DFT results

Calculations on HfMnF8 in P4_2/mmc with DFT-r2SCAN yield a first-step weight loss due to F2 release of 4.9 %.